Calculated properties

orthorhombic ordered Sr<sub>0.5</sub>Ca<sub>0.5</sub>PdO<sub>3</sub> (Amm2, no. 38) by mBEEF → formation energy -1.72 eV per atom
orthorhombic Ta<sub>2</sub>NbHfN<sub>4</sub> (Pmm2, no. 25) by TM → formation energy -1.32 eV per atom
GeSiO4 (Cmmm), +1% biaxial strain in the (001) plane by GAM → energy relative to the unstrained cell 1.508 meV/atom, mean in-plane stress, positive in tension 3.094 GPa
MgCu2SnTe4 (P-42m) by DFT (LDA) → volume 28.6 Å³ per atom